First-principles data

compound & case & functional & remark & net Rh growth per cycle at 400 °C [atoms/nm²] \\
\hline
Rh growth on Rh(111) by thermal ALD with Rh(Me-amd)(CO)2–O2–NH3 cycles & doses: 10 Pa for 2 s then 100 Pa for 10 s then 100 Pa for 10 s, with 5 s purges, Me-amd: N,N'-dimethylacetamidinate & a mean-field microkinetic model on optB88-vdW//rev-vdW-DF2 (worse than guessing on published processes) & this model missed its lab check; the model has no sink for the precursor's carbon, so any that stays limits growth; unlimited, CVD-like growth from an endless supply of gas, with solid C favoured & 36 \\